Relaxed structures from a DFT study of these cases:
- H2 adsorbed on amorphous WO3 with 4.1 OH per nm² (a model of tungsten's native oxide), carrying the product of O-H* + Ru(tmm)(CO)3 → O-Ru(CO)3(tmm·H)*
- the reaction Ru(CO)3(tmm·H)* + H2 → RuH(CO)3(tmm·H)* + H* (with that H on an atom that held the fragment) on amorphous WO3 with 4.1 OH per nm² (a model of tungsten's native oxide), carrying the product of O-H* + Ru(tmm)(CO)3 → O-Ru(CO)3(tmm·H)*
- the reaction Ru(CO)3(tmm·H)* + H2 → RuH(CO)3* + tmm·H2 on amorphous WO3 with 4.1 OH per nm² (a model of tungsten's native oxide), carrying the product of O-H* + Ru(tmm)(CO)3 → O-Ru(CO)3(tmm·H)*
- the reaction Ru(CO)3(tmm·H)* + H2 → Ru(CO)2(tmm·H)(H2)* + CO on amorphous WO3 with 4.1 OH per nm² (a model of tungsten's native oxide), carrying the product of O-H* + Ru(tmm)(CO)3 → O-Ru(CO)3(tmm·H)*

They can include metastable forms and reference structures, such as a clean host or a free molecule. Learned potentials proposed many of the starting structures, and made any amorphous part.

A slab (C7H14O78RuW24), relaxed in r2SCAN+rVV10 with the first 41 atoms held:
124
Lattice="13 0 0 -6.5 11.2583 0 0 0 30" pbc="T T F"
O 9.265 6.312 6
O 4.03 7.802 6.834
O 5.083 1.396 6.901
O 6.802 7.093 6.995
W 8.525 6.497 7.505
O 9.619 2.319 7.848
W 5.19 7.299 7.954
O -4.59 11.031 8.09
O 8.461 4.839 8.161
O -3.351 7.589 8.39
W 5.209 1.922 8.495
O -0.436 8.037 8.541
O 4.078 3.421 8.591
O 6.772 2.964 8.651
O 0 2.267 8.779
O 4.562 5.848 8.786
O 1.914 5.646 9.039
W 8.707 3.062 9.056
O 5.324 8.605 9.173
O 6.236 0.538 9.312
O -2.498 9.727 9.434
O 3.776 1.086 9.534
O 7.17 6.813 9.628
W -1.751 8.041 9.59
W 3.143 4.679 9.686
W -3.952 10.958 9.659
O -5.116 9.355 10.006
O -2.032 6.262 10.066
O 8.383 1.628 10.191
O 9.856 3.882 10.182
O 2.038 3.284 10.321
W 0.402 2.379 10.408
O 1.269 0.734 10.642
W 6.707 8.163 10.662
O -0.513 4.042 10.75
W 7.045 0.512 11.014
O 11.819 1.503 11.228
O 2.555 7.682 11.188
O 1.342 10.29 11.179
O 3.686 5.254 11.291
O -0.996 8.367 11.286
O 5.708 9.842 11.304
W -1.934 4.935 11.445
O 5.276 7.306 11.639
O 5.373 0.166 11.732
O -3.502 10.4 11.777
O 9.236 5.725 12.031
O 7.761 7.89 12.198
W 5.151 11.233 12.226
O -1.015 6.105 12.444
W 3.572 7.018 12.365
O 7.194 1.706 12.501
O 3.243 1.7 12.594
O 3.502 10.933 12.704
O 0.65 2.811 12.847
O 10.625 3.722 12.758
W 3.887 0.166 12.933
W -0.728 8.151 13.182
O 0.997 8.644 13.347
O 2.308 6.011 13.435
W 8.725 6.791 13.363
O -2.716 7.659 13.468
O 3.581 8.423 13.586
O -1.383 9.692 13.655
O 6.151 11.184 13.679
O 4.601 5.778 14.001
O 7.243 5.88 14.05
O 5.288 0.963 14.208
O 8.65 2.826 14.329
O 1.433 11.224 14.291
W 6.82 1.885 14.357
W 2.397 9.747 14.408
W 0.729 3.241 14.529
O -3.717 10.93 14.512
O 10.976 1.741 14.629
O 6.165 3.486 14.602
O 9.661 5.407 14.644
O 2.614 3.494 14.707
W 10.164 3.676 14.674
O -0.898 4.061 14.755
O -0.549 7.173 14.844
O 8.2 8.208 14.859
W 3.088 5.311 15.049
H -1.373 6.751 15.126
O 3.957 10.46 15.332
H 0.479 5.779 15.383
O 0.446 1.772 15.494
O 1.109 5.034 15.526
W 6.087 5.563 15.523
W 11.764 0.474 15.645
W -4.651 9.819 15.601
O 1.772 9.051 15.852
O 5.832 7.169 16.035
O 2.865 6.774 16.13
H 2.253 7.553 16.146
O 6.721 10.478 16.123
O 7.191 1.505 16.176
O 4.445 4.743 16.198
H 7.555 0.641 16.402
O 10.196 3.47 16.533
O 7.179 5.033 16.828
H 10.59 2.703 16.999
O -3.738 9.593 17.021
O 11.343 1.058 17.206
O -2.357 6.454 17.187
C -3.357 6.156 17.642
H 6.526 2.707 17.753
H 2.065 10.695 18.018
H 9.013 0.028 18.086
H 5.149 3.694 18.294
C 7.179 7.544 18.409
O 6.706 8.57 18.532
C 6.028 3.138 18.616
Ru 8.018 5.801 18.608
H 8.711 2.964 18.759
H 5.688 2.31 19.25
C 8.345 3.73 19.432
C 6.944 3.958 19.458
H 5.387 5.34 19.953
C 6.431 5.094 20.108
C 8.868 6.441 20.126
H 8.94 3.883 20.326
H 6.853 5.443 21.043
O -3.597 6.837 21.056

A slab (C7H14O78RuW24), relaxed in r2SCAN+rVV10 with the first 41 atoms held:
124
Lattice="13 0 0 -6.5 11.2583 0 0 0 30" pbc="T T F"
O 9.265 6.312 6
O 4.03 7.802 6.834
O 5.083 1.396 6.901
O 6.802 7.093 6.995
W 8.525 6.497 7.505
O 9.619 2.319 7.848
W 5.19 7.299 7.954
O -4.59 11.031 8.09
O 8.461 4.839 8.161
O -3.351 7.589 8.39
W 5.209 1.922 8.495
O -0.436 8.037 8.541
O 4.078 3.421 8.591
O 6.772 2.964 8.651
O 0 2.267 8.779
O 4.562 5.848 8.786
O 1.914 5.646 9.039
W 8.707 3.062 9.056
O 5.324 8.605 9.173
O 6.236 0.538 9.312
O -2.498 9.727 9.434
O 3.776 1.086 9.534
O 7.17 6.813 9.628
W -1.751 8.041 9.59
W 3.143 4.679 9.686
W -3.952 10.958 9.659
O -5.116 9.355 10.006
O -2.032 6.262 10.066
O 8.383 1.628 10.191
O 9.856 3.882 10.182
O 2.038 3.284 10.321
W 0.402 2.379 10.408
O 1.269 0.734 10.642
W 6.707 8.163 10.662
O -0.513 4.042 10.75
W 7.045 0.512 11.014
O 11.819 1.503 11.228
O 2.555 7.682 11.188
O 1.342 10.29 11.179
O 3.686 5.254 11.291
O -0.996 8.367 11.286
O 5.708 9.842 11.303
W -1.934 4.935 11.446
O 5.277 7.306 11.639
O 5.373 0.165 11.731
O -3.503 10.399 11.777
O 9.236 5.725 12.031
O 7.762 7.891 12.198
W 5.152 11.232 12.226
O -1.015 6.105 12.443
W 3.572 7.018 12.365
O 7.192 1.707 12.501
O 3.24 1.698 12.594
O 3.503 10.933 12.704
O 0.647 2.809 12.848
O 10.625 3.723 12.759
W 3.886 0.164 12.933
W -0.728 8.15 13.181
O 0.998 8.644 13.348
O 2.307 6.011 13.432
W 8.725 6.791 13.363
O -2.715 7.659 13.469
O 3.583 8.423 13.585
O -1.382 9.691 13.655
O 6.153 11.185 13.678
O 4.599 5.777 13.998
O 7.242 5.881 14.048
O 5.287 0.964 14.207
O 8.65 2.824 14.33
O 1.434 11.223 14.289
W 6.819 1.886 14.357
W 2.398 9.747 14.406
W 0.727 3.242 14.528
O -3.715 10.928 14.514
O 10.977 1.743 14.629
O 6.167 3.488 14.604
O 9.659 5.407 14.645
O 2.613 3.495 14.703
W 10.164 3.677 14.676
O -0.899 4.061 14.756
O -0.548 7.172 14.844
O 8.2 8.206 14.86
W 3.086 5.312 15.047
H -1.373 6.751 15.126
O 3.958 10.461 15.331
H 0.478 5.78 15.382
O 0.448 1.772 15.493
O 1.108 5.035 15.524
W 6.083 5.567 15.52
W 11.767 0.476 15.643
W -4.65 9.817 15.602
O 1.776 9.055 15.854
O 5.824 7.174 16.025
O 2.863 6.776 16.126
H 2.249 7.554 16.146
O 6.722 10.477 16.121
O 7.186 1.499 16.176
O 4.443 4.746 16.196
H 7.537 0.631 16.404
O 10.193 3.47 16.535
O 7.173 5.044 16.831
H 10.578 2.699 17.002
O -3.742 9.589 17.025
O 11.347 1.056 17.205
O -2.37 6.468 17.189
C -3.371 6.178 17.646
H 6.543 2.707 17.762
H 2.401 10.853 17.982
H 5.159 3.697 18.274
C 7.15 7.558 18.41
H 1.911 11.231 18.396
O 6.66 8.576 18.532
C 6.033 3.145 18.614
Ru 8.002 5.82 18.61
H 8.716 2.988 18.784
H 5.684 2.325 19.252
C 8.339 3.755 19.449
C 6.936 3.975 19.461
H 5.366 5.348 19.936
C 6.41 5.111 20.101
C 8.847 6.465 20.131
H 8.926 3.92 20.345
H 6.821 5.469 21.037
O -3.62 6.857 21.063

A slab (C7H12O78RuW24), relaxed in r2SCAN+rVV10 with the first 41 atoms held:
122
Lattice="13 0 0 -6.5 11.2583 0 0 0 30" pbc="T T F"
O 9.265 6.312 6
O 4.03 7.802 6.834
O 5.082 1.396 6.901
O 6.802 7.093 6.996
W 8.525 6.497 7.505
O 9.619 2.319 7.848
W 5.19 7.299 7.954
O -4.59 11.031 8.09
O 8.461 4.839 8.161
O -3.351 7.589 8.39
W 5.209 1.922 8.495
O -0.436 8.037 8.542
O 4.078 3.421 8.591
O 6.772 2.964 8.651
O 0 2.267 8.779
O 4.562 5.848 8.786
O 1.914 5.646 9.039
W 8.707 3.062 9.056
O 5.324 8.605 9.173
O 6.236 0.538 9.312
O -2.498 9.728 9.434
O 3.776 1.086 9.534
O 7.17 6.813 9.628
W -1.751 8.041 9.59
W 3.144 4.679 9.686
W -3.952 10.958 9.659
O -5.116 9.355 10.006
O -2.032 6.262 10.066
O 8.383 1.628 10.191
O 9.856 3.882 10.182
O 2.038 3.284 10.321
W 0.402 2.379 10.408
O 1.269 0.734 10.642
W 6.707 8.163 10.662
O -0.513 4.042 10.75
W 7.045 0.512 11.014
O 11.819 1.503 11.228
O 2.555 7.682 11.188
O 1.342 10.29 11.179
O 3.686 5.254 11.292
O -0.996 8.367 11.286
O 5.696 9.844 11.294
W -1.933 4.936 11.437
O 5.276 7.308 11.636
O 5.372 0.167 11.731
O -3.502 10.393 11.778
O 9.236 5.727 12.025
O 7.755 7.886 12.205
W 5.145 11.231 12.224
O -1.016 6.098 12.442
W 3.574 7.025 12.367
O 7.217 1.675 12.521
O 3.242 1.693 12.586
O 10.603 3.702 12.733
O 3.497 10.937 12.711
O 0.666 2.763 12.798
W 3.886 0.161 12.933
W -0.723 8.154 13.182
O 2.299 6.016 13.428
W 8.734 6.792 13.36
O 0.999 8.662 13.357
O -2.71 7.662 13.452
O 3.578 8.427 13.587
O -1.382 9.691 13.658
O 6.158 11.159 13.669
O 4.6 5.787 13.987
O 7.275 5.861 14.073
O 5.284 0.965 14.207
W 6.808 1.897 14.372
O 8.655 2.822 14.377
W 2.395 9.751 14.427
O 1.438 11.236 14.363
W 0.745 3.213 14.477
O 6.158 3.506 14.539
O -3.714 10.922 14.517
O 10.994 1.726 14.598
O 2.625 3.486 14.634
W 10.187 3.669 14.643
O 9.694 5.401 14.628
O -0.867 4.054 14.67
O -0.552 7.169 14.837
O 8.225 8.194 14.868
W 3.08 5.298 15.025
H -1.375 6.731 15.099
O 3.969 10.451 15.336
H 0.482 5.718 15.42
O 0.468 1.753 15.456
O 1.119 4.98 15.539
W 6.077 5.566 15.51
W 11.78 0.464 15.623
W -4.643 9.808 15.607
O 1.792 9.031 15.867
O 5.83 7.187 15.98
O 4.433 4.711 16.15
O 2.853 6.744 16.136
H 2.254 7.534 16.137
O 6.722 10.457 16.124
O 7.104 1.587 16.218
H 7.444 0.729 16.493
O 10.318 3.485 16.503
O 7.064 5.005 16.879
H 10.696 2.696 16.95
O -3.746 9.599 17.039
O -2.586 6.613 17.129
O 11.382 1.069 17.182
C -3.471 6.1 17.626
H 4.812 6.866 17.94
H 4.545 5.187 18.471
H 6.821 7.991 18.556
C 8.586 3.439 18.65
Ru 8.123 5.316 18.689
O 8.81 2.331 18.763
C 4.84 6.186 18.786
C 7.073 7.243 19.299
C 6.145 6.196 19.508
H 4.098 6.533 19.514
H 7.712 7.592 20.101
H 5.82 4.212 20.235
C 9.198 5.566 20.175
C 6.497 5.057 20.265
O -3.124 5.723 21.083
H 7.06 5.152 21.186

A slab (C7H14O78RuW24), relaxed in r2SCAN+rVV10 with the first 41 atoms held:
124
Lattice="13 0 0 -6.5 11.2583 0 0 0 30" pbc="T T F"
O 9.265 6.312 6
O 4.03 7.802 6.834
O 5.082 1.396 6.901
O 6.802 7.093 6.996
W 8.525 6.497 7.505
O 9.619 2.319 7.848
W 5.19 7.299 7.954
O -4.59 11.031 8.09
O 8.461 4.839 8.161
O -3.351 7.589 8.39
W 5.209 1.922 8.495
O -0.436 8.037 8.542
O 4.078 3.421 8.591
O 6.772 2.964 8.651
O 0 2.267 8.779
O 4.562 5.848 8.786
O 1.914 5.646 9.039
W 8.707 3.062 9.056
O 5.324 8.605 9.173
O 6.236 0.538 9.312
O -2.498 9.728 9.434
O 3.776 1.086 9.534
O 7.17 6.813 9.628
W -1.751 8.041 9.59
W 3.144 4.679 9.686
W -3.952 10.958 9.659
O -5.116 9.355 10.006
O -2.032 6.262 10.066
O 8.383 1.628 10.191
O 9.856 3.882 10.182
O 2.038 3.284 10.321
W 0.402 2.379 10.408
O 1.269 0.734 10.642
W 6.707 8.163 10.662
O -0.513 4.042 10.75
W 7.045 0.512 11.014
O 11.819 1.503 11.228
O 2.555 7.682 11.188
O 1.342 10.29 11.179
O 3.686 5.254 11.292
O -0.996 8.367 11.286
O 5.688 9.835 11.315
W -1.93 4.94 11.452
O 5.278 7.297 11.645
O 5.374 0.176 11.739
O -3.504 10.405 11.775
O 9.248 5.748 12.025
O 7.76 7.89 12.193
W 5.128 11.235 12.227
O -1 6.108 12.446
W 3.579 7.037 12.367
O 7.239 1.663 12.513
O 3.255 1.707 12.609
O 3.475 10.957 12.72
O 10.616 3.737 12.767
W 3.88 0.162 12.939
O 0.639 2.818 12.855
W -0.713 8.159 13.185
O 1.006 8.7 13.333
W 8.742 6.804 13.37
O 2.365 6.003 13.464
O -2.7 7.659 13.476
O 3.578 8.44 13.58
O -1.397 9.687 13.649
O 6.13 11.201 13.674
O 7.228 5.885 14.028
O 4.643 5.835 14.094
O 5.301 0.912 14.231
W 6.795 1.891 14.329
O 8.623 2.852 14.34
O 7.939 0.009 14.439
O 6.068 3.473 14.369
W 2.392 9.77 14.437
W 0.71 3.247 14.536
O -3.738 10.936 14.502
O 9.633 5.419 14.626
O 10.946 1.753 14.653
O 2.593 3.498 14.722
W 10.145 3.695 14.691
O -0.916 4.063 14.768
O 8.188 8.217 14.834
O -0.499 7.217 14.851
W 3.078 5.304 15.1
H -1.311 6.981 15.327
O 3.966 10.451 15.338
H 0.467 5.795 15.385
O 0.427 1.774 15.497
O 1.094 5.046 15.527
W 6.087 5.475 15.46
W -4.669 9.822 15.596
W 11.753 0.492 15.661
O 1.798 9.003 15.854
O 6.704 10.477 16.128
O 7.087 1.81 16.228
O 4.439 4.681 16.187
O 2.869 6.745 16.204
H 2.269 7.539 16.203
O 6.092 6.958 16.284
O 10.156 3.502 16.542
H 7.579 1.097 16.647
H 7.273 3.525 16.633
O 7.179 4.504 16.588
O -2.331 6.788 17.007
O -3.745 9.618 17.006
H 10.524 2.764 17.065
O 11.325 1.052 17.222
C -2.922 6.594 17.974
H 7.832 6.479 18.384
H 6.645 8.704 18.572
O 8.417 3.355 19.079
C 8.664 4.463 19.236
H 5.697 7.389 19.284
H -4.134 9.261 19.431
Ru 9.007 6.309 19.496
C 6.355 8.227 19.508
H 5.794 8.957 20.099
C -4.215 8.475 20.17
C 7.549 7.807 20.315
C -2.551 6.091 20.82
H -3.537 8.544 21.011
H 6.583 6.088 21.172
C 7.498 6.666 21.151
O -1.688 5.944 21.552
H 8.089 6.636 22.057

A slab (C7H14O78RuW24), relaxed in r2SCAN+rVV10 with the first 41 atoms held:
124
Lattice="13 0 0 -6.5 11.2583 0 0 0 30" pbc="T T F"
O 9.265 6.312 6
O 4.03 7.802 6.834
O 5.083 1.396 6.901
O 6.802 7.093 6.995
W 8.525 6.497 7.505
O 9.619 2.319 7.848
W 5.19 7.299 7.954
O -4.59 11.031 8.09
O 8.461 4.839 8.161
O -3.351 7.589 8.39
W 5.209 1.922 8.495
O -0.436 8.037 8.541
O 4.078 3.421 8.591
O 6.772 2.964 8.651
O 0 2.267 8.779
O 4.562 5.848 8.786
O 1.914 5.646 9.039
W 8.707 3.062 9.056
O 5.324 8.605 9.173
O 6.236 0.538 9.312
O -2.498 9.727 9.434
O 3.776 1.086 9.534
O 7.17 6.813 9.628
W -1.751 8.041 9.59
W 3.143 4.679 9.686
W -3.952 10.958 9.659
O -5.116 9.355 10.006
O -2.032 6.262 10.066
O 8.383 1.628 10.191
O 9.856 3.882 10.182
O 2.038 3.284 10.321
W 0.402 2.379 10.408
O 1.269 0.734 10.642
W 6.707 8.163 10.662
O -0.513 4.042 10.75
W 7.045 0.512 11.014
O 11.819 1.503 11.228
O 2.555 7.682 11.188
O 1.342 10.29 11.179
O 3.686 5.254 11.291
O -0.996 8.367 11.286
O 5.708 9.842 11.303
W -1.934 4.935 11.445
O 5.276 7.306 11.639
O 5.373 0.164 11.732
O -3.503 10.399 11.778
O 9.236 5.725 12.03
O 7.762 7.89 12.198
W 5.151 11.232 12.226
O -1.015 6.105 12.443
W 3.572 7.018 12.365
O 7.193 1.705 12.502
O 3.242 1.699 12.596
O 3.503 10.933 12.702
O 0.647 2.807 12.848
O 10.626 3.723 12.759
W 3.887 0.164 12.934
W -0.728 8.15 13.181
O 0.997 8.644 13.346
O 2.306 6.011 13.432
W 8.725 6.791 13.362
O -2.716 7.658 13.469
O 3.582 8.422 13.586
O -1.383 9.691 13.655
O 6.151 11.184 13.679
O 4.599 5.776 13.997
O 7.242 5.88 14.048
O 5.289 0.962 14.21
O 8.651 2.825 14.328
O 1.435 11.222 14.292
W 6.82 1.885 14.359
W 2.398 9.745 14.408
W 0.727 3.24 14.528
O -3.715 10.928 14.515
O 10.977 1.741 14.628
O 6.166 3.486 14.603
O 9.66 5.407 14.645
O 2.613 3.494 14.703
W 10.164 3.677 14.674
O -0.899 4.06 14.755
O -0.548 7.172 14.844
O 8.199 8.206 14.859
W 3.085 5.31 15.046
H -1.372 6.751 15.127
O 3.959 10.459 15.33
H 0.478 5.779 15.381
O 0.446 1.771 15.494
O 1.108 5.034 15.524
W 6.083 5.566 15.519
W 11.765 0.474 15.642
W -4.651 9.817 15.602
O 1.772 9.049 15.852
O 5.824 7.173 16.025
O 2.863 6.773 16.127
H 2.25 7.551 16.145
O 6.721 10.477 16.122
O 7.193 1.505 16.178
O 4.443 4.744 16.195
H 7.563 0.646 16.408
O 10.194 3.469 16.533
O 7.173 5.041 16.83
H 10.587 2.703 16.999
O -3.743 9.588 17.025
O 11.343 1.056 17.204
O -2.37 6.465 17.19
C -3.371 6.172 17.647
H 6.527 2.71 17.757
H 2.611 11.242 18.05
H 2.088 10.712 18.068
H 5.147 3.703 18.279
C 7.153 7.554 18.413
O 6.664 8.573 18.534
C 6.021 3.147 18.612
Ru 8.002 5.815 18.611
H 8.704 2.979 18.773
H 5.673 2.325 19.248
C 8.333 3.746 19.442
C 6.93 3.97 19.459
H 5.367 5.348 19.943
C 6.411 5.107 20.104
C 8.848 6.454 20.132
H 8.922 3.905 20.338
H 6.826 5.46 21.04
O -3.615 6.843 21.064

A slab (C3H6O78RuW24), relaxed in r2SCAN+rVV10 with the first 41 atoms held:
112
Lattice="13 0 0 -6.5 11.2583 0 0 0 30" pbc="T T F"
O 9.265 6.312 6
O 4.03 7.802 6.834
O 5.083 1.396 6.901
O 6.802 7.093 6.995
W 8.525 6.497 7.505
O 9.619 2.319 7.848
W 5.19 7.299 7.954
O -4.59 11.031 8.09
O 8.461 4.839 8.161
O -3.351 7.589 8.39
W 5.209 1.922 8.495
O -0.436 8.037 8.541
O 4.078 3.421 8.591
O 6.772 2.964 8.651
O 0 2.267 8.779
O 4.562 5.848 8.786
O 1.914 5.646 9.039
W 8.707 3.062 9.056
O 5.324 8.605 9.173
O 6.236 0.538 9.312
O -2.498 9.727 9.434
O 3.776 1.086 9.534
O 7.17 6.813 9.628
W -1.751 8.041 9.59
W 3.143 4.679 9.686
W -3.952 10.958 9.659
O -5.116 9.355 10.006
O -2.032 6.262 10.066
O 8.383 1.628 10.191
O 9.856 3.882 10.182
O 2.038 3.284 10.321
W 0.402 2.379 10.408
O 1.269 0.734 10.642
W 6.707 8.163 10.662
O -0.513 4.042 10.75
W 7.045 0.512 11.014
O 11.819 1.503 11.228
O 2.555 7.682 11.188
O 1.342 10.29 11.179
O 3.686 5.254 11.291
O -0.996 8.367 11.286
O 5.705 9.832 11.331
W -1.93 4.954 11.431
O 5.286 7.3 11.643
O 5.363 0.176 11.721
O -3.505 10.398 11.765
O 9.263 5.722 12.044
O 7.79 7.895 12.184
W 5.136 11.237 12.23
O -1 6.097 12.436
W 3.573 7.029 12.373
O 7.23 1.646 12.52
O 3.224 1.707 12.58
O 3.485 10.971 12.72
O 10.626 3.713 12.764
W 3.874 0.176 12.921
O 0.621 2.857 12.888
W -0.726 8.166 13.187
W 8.728 6.804 13.368
O 0.996 8.67 13.366
O 2.361 6.004 13.452
O -2.692 7.648 13.477
O 3.586 8.449 13.575
O -1.394 9.698 13.654
O 6.119 11.242 13.689
O 7.241 5.907 14.014
O 4.648 5.831 14.061
O 5.271 0.936 14.199
O 8.626 2.831 14.332
W 6.787 1.883 14.357
O 6.1 3.481 14.408
W 2.405 9.752 14.447
O 1.431 11.225 14.396
O -3.749 10.938 14.487
W 0.733 3.264 14.57
W 10.164 3.657 14.615
O 10.942 1.776 14.722
O 2.62 3.493 14.729
O 9.672 5.391 14.652
O -0.914 4.059 14.842
O -0.532 7.166 14.836
O 8.226 8.206 14.863
W 3.152 5.301 15.084
H -1.355 6.724 15.089
O 3.973 10.47 15.347
H 0.522 5.826 15.355
O 0.433 1.783 15.523
O 1.139 5.071 15.51
W 6.166 5.448 15.529
W -4.656 9.829 15.597
W 11.771 0.485 15.699
O 1.819 8.999 15.876
O 6.706 10.475 16.128
O 7.067 1.632 16.2
O 4.505 4.662 16.193
O 2.946 6.744 16.184
H 2.336 7.525 16.214
O 6.049 6.976 16.272
O 7.411 4.669 16.517
H 7.405 0.802 16.552
O 10.072 3.502 16.597
H 10.452 2.689 16.986
O -3.733 9.664 17.01
O -2.488 7.093 17.242
O 11.333 1.043 17.259
C -3.197 6.235 17.466
Ru 8.833 4.55 18.03
H 8.178 3.129 18.445
C 7.652 5.311 19.243
C 10.032 4.198 19.412
O 6.905 5.752 19.984
O -2.254 3.954 20.268

A slab (C7H14O78RuW24), relaxed in r2SCAN+rVV10 with the first 41 atoms held:
124
Lattice="13 0 0 -6.5 11.2583 0 0 0 30" pbc="T T F"
O 9.265 6.312 6
O 4.03 7.802 6.834
O 5.083 1.396 6.901
O 6.802 7.093 6.995
W 8.525 6.497 7.505
O 9.619 2.319 7.848
W 5.19 7.299 7.954
O -4.59 11.031 8.09
O 8.461 4.839 8.161
O -3.351 7.589 8.39
W 5.209 1.922 8.495
O -0.436 8.037 8.541
O 4.078 3.421 8.591
O 6.772 2.964 8.651
O 0 2.267 8.779
O 4.562 5.848 8.786
O 1.914 5.646 9.039
W 8.707 3.062 9.056
O 5.324 8.605 9.173
O 6.236 0.538 9.312
O -2.498 9.727 9.434
O 3.776 1.086 9.534
O 7.17 6.813 9.628
W -1.751 8.041 9.59
W 3.143 4.679 9.686
W -3.952 10.958 9.659
O -5.116 9.355 10.006
O -2.032 6.262 10.066
O 8.383 1.628 10.191
O 9.856 3.882 10.182
O 2.038 3.284 10.321
W 0.402 2.379 10.408
O 1.269 0.734 10.642
W 6.707 8.163 10.662
O -0.513 4.042 10.75
W 7.045 0.512 11.014
O 11.819 1.503 11.228
O 2.555 7.682 11.188
O 1.342 10.29 11.179
O 3.686 5.254 11.291
O -0.996 8.367 11.286
O 5.702 9.84 11.306
W -1.932 4.936 11.444
O 5.277 7.305 11.641
O 5.372 0.175 11.73
O -3.501 10.399 11.775
O 9.242 5.733 12.027
O 7.764 7.897 12.195
W 5.146 11.233 12.226
O -1.012 6.104 12.442
W 3.572 7.022 12.367
O 7.224 1.675 12.517
O 3.241 1.699 12.597
O 3.497 10.942 12.712
O 0.651 2.805 12.835
O 10.613 3.727 12.76
W 3.885 0.164 12.933
W -0.723 8.156 13.182
O 2.317 6.013 13.444
W 8.733 6.802 13.356
O -2.712 7.675 13.448
O 0.999 8.655 13.366
O 3.583 8.428 13.585
O -1.378 9.697 13.653
O 6.15 11.191 13.676
O 4.609 5.791 14.006
O 7.246 5.87 14.011
O 5.291 0.951 14.208
W 6.813 1.885 14.36
O 8.642 2.851 14.362
W 2.409 9.751 14.43
O 1.443 11.231 14.354
W 0.732 3.246 14.514
O 6.135 3.486 14.507
O -3.72 10.927 14.509
O 10.975 1.753 14.633
O 2.617 3.495 14.686
W 10.167 3.694 14.677
O -0.888 4.077 14.732
O 9.68 5.435 14.656
O -0.572 7.163 14.839
O 8.192 8.205 14.848
W 3.1 5.304 15.056
H -1.384 6.679 15.051
O 3.975 10.461 15.333
H 0.494 5.776 15.404
O 0.448 1.781 15.485
O 1.122 5.03 15.535
W 6.106 5.508 15.474
W 11.772 0.489 15.645
W -4.651 9.814 15.598
O 1.805 9.032 15.871
O 5.901 7.086 16.095
O 6.727 10.485 16.127
O 7.128 1.571 16.202
O 4.461 4.705 16.18
O 2.892 6.757 16.152
H 2.291 7.545 16.172
H 7.478 0.711 16.458
O 10.239 3.488 16.531
O 7.225 4.868 16.711
H 10.588 2.704 17.004
O -3.73 9.583 17.01
O 11.348 1.065 17.206
O -2.41 6.122 17.827
H 8.23 2.936 17.935
C 9.538 5.808 18.122
C 7.17 7.317 18.458
H 5.71 2.646 18.638
Ru 7.767 5.406 18.642
O 6.909 8.409 18.62
H 6.429 1.082 18.828
C 8.343 3.304 18.954
H 5.944 5.259 19.01
H 6.2 4.508 19.104
H 9.388 3.274 19.259
C 6.201 2.001 19.374
C 7.471 2.593 19.921
H 5.491 1.759 20.164
C 8.233 5.684 20.431
C 7.805 2.44 21.208
O 8.534 5.838 21.521
H 8.743 2.82 21.597
H 7.158 1.917 21.901

A slab (C7H14O78RuW24), relaxed in r2SCAN+rVV10 with the first 41 atoms held:
124
Lattice="13 0 0 -6.5 11.2583 0 0 0 30" pbc="T T F"
O 9.265 6.312 6
O 4.03 7.802 6.834
O 5.083 1.396 6.901
O 6.802 7.093 6.995
W 8.525 6.497 7.505
O 9.619 2.319 7.848
W 5.19 7.299 7.954
O -4.59 11.031 8.09
O 8.461 4.839 8.161
O -3.351 7.589 8.39
W 5.209 1.922 8.495
O -0.436 8.037 8.541
O 4.078 3.421 8.591
O 6.772 2.964 8.651
O 0 2.267 8.779
O 4.562 5.848 8.786
O 1.914 5.646 9.039
W 8.707 3.062 9.056
O 5.324 8.605 9.173
O 6.236 0.538 9.312
O -2.498 9.727 9.434
O 3.776 1.086 9.534
O 7.17 6.813 9.628
W -1.751 8.041 9.59
W 3.143 4.679 9.686
W -3.952 10.958 9.659
O -5.116 9.355 10.006
O -2.032 6.262 10.066
O 8.383 1.628 10.191
O 9.856 3.882 10.182
O 2.038 3.284 10.321
W 0.402 2.379 10.408
O 1.269 0.734 10.642
W 6.707 8.163 10.662
O -0.513 4.042 10.75
W 7.045 0.512 11.014
O 11.819 1.503 11.228
O 2.555 7.682 11.188
O 1.342 10.29 11.179
O 3.686 5.254 11.291
O -0.996 8.367 11.286
O 5.708 9.842 11.303
W -1.934 4.935 11.445
O 5.276 7.306 11.639
O 5.373 0.165 11.732
O -3.503 10.4 11.778
O 9.236 5.725 12.031
O 7.762 7.89 12.198
W 5.151 11.232 12.226
O -1.015 6.105 12.443
W 3.572 7.018 12.365
O 7.193 1.705 12.502
O 3.242 1.699 12.595
O 3.503 10.933 12.702
O 0.647 2.808 12.848
O 10.626 3.723 12.759
W 3.887 0.164 12.934
W -0.728 8.15 13.181
O 0.998 8.644 13.346
O 2.307 6.01 13.432
W 8.725 6.791 13.362
O -2.716 7.659 13.469
O 3.583 8.422 13.586
O -1.382 9.691 13.655
O 6.151 11.184 13.679
O 4.599 5.776 13.998
O 7.242 5.88 14.048
O 5.289 0.963 14.21
O 8.651 2.826 14.328
O 1.435 11.222 14.292
W 6.82 1.885 14.359
W 2.398 9.745 14.408
W 0.727 3.241 14.528
O -3.715 10.928 14.514
O 10.977 1.742 14.629
O 6.167 3.486 14.603
O 9.66 5.408 14.645
O 2.613 3.494 14.703
W 10.164 3.677 14.675
O -0.899 4.061 14.755
O -0.548 7.172 14.844
O 8.199 8.207 14.859
W 3.086 5.31 15.046
H -1.373 6.751 15.126
O 3.959 10.459 15.33
H 0.478 5.779 15.381
O 0.446 1.772 15.494
O 1.108 5.034 15.524
W 6.083 5.566 15.52
W 11.765 0.475 15.643
W -4.65 9.817 15.602
O 1.772 9.05 15.852
O 5.824 7.173 16.025
O 2.863 6.773 16.127
H 2.251 7.552 16.145
O 6.721 10.478 16.122
O 7.193 1.504 16.178
O 4.443 4.744 16.195
H 7.56 0.643 16.407
O 10.194 3.47 16.534
O 7.174 5.042 16.83
H 10.586 2.703 17
O -3.742 9.589 17.024
O 11.343 1.056 17.205
O -2.369 6.465 17.191
C -3.37 6.174 17.648
H 6.536 2.708 17.762
H 2.085 10.724 18.096
H 2.614 11.246 18.057
H 5.153 3.699 18.277
C 7.153 7.557 18.41
O 6.664 8.576 18.531
C 6.027 3.146 18.614
Ru 8.002 5.818 18.611
H 8.709 2.983 18.783
H 5.679 2.325 19.252
C 8.335 3.752 19.448
C 6.932 3.974 19.461
H 5.365 5.351 19.936
C 6.409 5.111 20.101
C 8.848 6.46 20.131
H 8.922 3.915 20.345
H 6.821 5.468 21.037
O -3.618 6.852 21.063
